Ba2O6RhTe (R-3m, No. 166) was studied in r2SCAN + spin-orbit coupling (remark: The undoped crystal's own electrons and holes change the coefficient by 10 μV/K or more up to 10¹⁸ per cm³ at 900 K, and the second set's often at heavier doping and lower temperature too. Those values hang on the gap, and on giving electrons and holes the same relaxation time. r2SCAN usually makes a gap too narrow. HSE06 gives these bands a gap of 1.47 eV), where its undoped carriers of each sign (600 K) equals 4.6e+16 per cm³ and its undoped carriers of each sign (900 K) equals 1.3e+18 per cm³.

SrZrSe3 (Pnma) was studied in HSE06 + spin-orbit coupling, where its undoped carriers of each sign (600 K) equals 3.6e+16 per cm³ and its undoped carriers of each sign (900 K) equals 7e+17 per cm³.

BaGa2H2 (P-3m1, No. 164) was studied in r2SCAN + spin-orbit coupling (remark: The undoped crystal's own electrons and holes change the coefficient by 10 μV/K or more up to 10²⁰ per cm³ at 300 K, up to 10²⁰ at 600 K and up to 10²⁰ at 900 K, and the second set's often at heavier doping and lower temperature too. Those values, of which some even have their sign reversed, hang on the overlap, and on giving electrons and holes the same relaxation time. r2SCAN can close a real gap. HSE06 gives these bands no gap), where its undoped carriers of each sign (300 K) equals 1.2e+20 per cm³, its undoped carriers of each sign (600 K) equals 1.3e+20 per cm³ and its undoped carriers of each sign (900 K) equals 1.6e+20 per cm³.

Within r2SCAN + spin-orbit coupling, AgCuHgS4Sn (I-4, No. 82) (remark: The undoped crystal's own electrons and holes change the coefficient by 10 μV/K or more up to 10¹⁹ per cm³ at 300 K, up to 10²⁰ at 600 K and up to 10²⁰ at 900 K, and the second set's often at heavier doping and lower temperature too. Those values, of which some even have their sign reversed, hang on the gap, and on giving electrons and holes the same relaxation time. r2SCAN usually makes a gap too narrow. HSE06 gives these bands a gap of 0.72 eV) is found to have a undoped carriers of each sign (300 K) of 1.1e+18 per cm³, a undoped carriers of each sign (600 K) of 6.5e+18 per cm³ and a undoped carriers of each sign (900 K) of 1.8e+19 per cm³.